| formula | space group | system | theory | result |
|---|---|---|---|---|
| TaNbP2 | Cm, monoclinic | - | DFT-PBEsol | frequency of the lowest Γ-point optical mode (negative values denote imaginary frequencies) 134.7 cm⁻¹ |
| ZrHfO4 | P4/mmm, tetragonal | at 10 gigapascals | DFT-PBEsol | frequency of the lowest Γ-point optical mode (negative values denote imaginary frequencies) -186.1 cm⁻¹ |
| wurtzite gallium(III) antimonide | P6_3mc, hexagonal | - | DFT-r2SCAN | frequency of the lowest Γ-point optical mode (negative values denote imaginary frequencies) 42.54 cm⁻¹ |
| CsRbMnH6 | F-43m, cubic | constrained to the CsKMnH6 lattice | PET-OMat-S+D3(BJ) (machine-learned potential) | frequency of the lowest Γ-point optical mode (negative values denote imaginary frequencies) 68.79 cm⁻¹ |
| Y2O3 | R-3c | - | SevenNet-0 (machine-learned potential) | frequency of the lowest Γ-point optical mode (negative values denote imaginary frequencies) 135.5 cm⁻¹ |
| Pb2WO5 | C2/m | - | DFT-r2SCAN | frequency of the lowest Γ-point optical mode (negative values denote imaginary frequencies) 32.29 cm⁻¹; one-third of the trace of the high-frequency dielectric tensor 4.198; long-wavelength refractive index n_∞ averaged over polarisation directions 2.049 |
| HfSiSe4 | P-4m2, tetragonal | - | DFT-PBE | frequency of the lowest Γ-point optical mode (negative values denote imaginary frequencies) 44.51 cm⁻¹ |
| VF2 | P42/mnm | - | DFT-PBE | frequency of the lowest Γ-point optical mode (negative values denote imaginary frequencies) 66.13 cm⁻¹ |
| WMoSi4 | P2, monoclinic | - | PET-OMat-S (machine-learned potential) | frequency of the lowest Γ-point optical mode (negative values denote imaginary frequencies) 112.1 cm⁻¹ |
| HfMoCN | R3m, rhombohedral | - | PET-OMat-S (machine-learned potential) | frequency of the lowest Γ-point optical mode (negative values denote imaginary frequencies) 48.60 cm⁻¹ |
| SiGe | R-3m, rhombohedral | +1% (10-10) biaxial strain | Tersoff (force field) | frequency of the lowest Γ-point optical mode (negative values denote imaginary frequencies) 142.9 cm⁻¹ |
| NiSi2 | Fm-3m | -3% uniaxial strain along [110] | GFN1-xTB (tight binding) | frequency of the lowest Γ-point optical mode (negative values denote imaginary frequencies) 128.4 cm⁻¹ |
| NiCuAl4 | Cmmm, orthorhombic | - | PET-OMat-S (machine-learned potential) | frequency of the lowest Γ-point optical mode (negative values denote imaginary frequencies) -115.1 cm⁻¹ |
| Ba2CaTeO6 | I4/m, tetragonal | - | DFT-PBE | frequency of the lowest Γ-point optical mode (negative values denote imaginary frequencies) 18.16 cm⁻¹; one-third of the trace of the high-frequency dielectric tensor 3.943; long-wavelength refractive index n_∞ averaged over polarisation directions 1.986; Δn (n_e − n_o) 0.008 |
| Sn2Cu | Fm-3m, cubic | - | PET-OMat-S (machine-learned potential) | frequency of the lowest Γ-point optical mode (negative values denote imaginary frequencies) 99.33 cm⁻¹ |
| Mg2ZrSnO6 | Fm-3m | - | DFT-PBEsol | frequency of the lowest Γ-point optical mode (negative values denote imaginary frequencies) -304.5 cm⁻¹; Δn (n_e − n_o) 0.000 |